Simulation summary

r2SCAN+rVV10 gives KInS₂ (C2/c) a C46 of 0.9 GPa.

r2SCAN meta-GGA predicts that CoB (I4₁/amd) has a C11 of 460 GPa, a C12 of 235 GPa, a C13 of 205 GPa, a C33 of 585 GPa, a C44 of 187 GPa and a C66 of 167 GPa.

r2SCAN meta-GGA gives BaRhCu2 (R3m) a C11 of 154 GPa, a C12 of 62.0 GPa, a C13 of 22.0 GPa, a C33 of 112 GPa, a C44 of 7.4 GPa and a C14 of 2.0 GPa.

r2SCAN+rVV10 gives LiAg₂NbSe₄ (P4̄2m) a C11 of 52.3 GPa, a C12 of 9.2 GPa, a C13 of 4.8 GPa, a C33 of 31.0 GPa, a C44 of 3.4 GPa and a C66 of 6.2 GPa.

r2SCAN meta-GGA gives Ag₃Sn (Fm3̄m) (remark: elastically unstable) a C11 of 85.6 GPa, a C12 of 87.9 GPa and a C44 of 44.1 GPa.

r2SCAN+U predicts that Ca3Mg2Fe(CO3)6 (P-1) has a C11 of 196 GPa, a C12 of 75.6 GPa, a C13 of 77.0 GPa, a C22 of 118 GPa, a C23 of 57.5 GPa and a C33 of 199 GPa.

r2SCAN meta-GGA predicts that NiCu₆Au (P4/mmm) has a C11 of 217 GPa, a C12 of 146 GPa, a C13 of 150 GPa, a C33 of 207 GPa, a C44 of 88.9 GPa and a C66 of 91.0 GPa.

r2SCAN+U+rVV10 gives MoN2F4 (P-1) a C11 of 136 GPa, a C12 of 16.2 GPa, a C13 of 4.1 GPa, a C22 of 24.4 GPa, a C23 of 4.1 GPa and a C33 of 16.1 GPa.

r2SCAN+rVV10 gives ScGeTe₃ (P2₁/m) a C46 of -1.7 GPa.

r2SCAN+rVV10 predicts that InGeF₅ (C2/m) has a C44 of 9.7 GPa, a C55 of 50.8 GPa, a C66 of 10.7 GPa, a C15 of 3.6 GPa, a C25 of -15.4 GPa and a C35 of -1.6 GPa.

r2SCAN meta-GGA gives Mg₄Ir₇Ge₆ (Im3̄m) a C11 of 315 GPa, a C12 of 109 GPa and a C44 of 72.0 GPa.

r2SCAN meta-GGA predicts that CaNi₂Sn (P6₃/mmc) has a C11 of 183 GPa, a C12 of 82.2 GPa, a C13 of 17.9 GPa, a C33 of 84.4 GPa and a C44 of 17.9 GPa.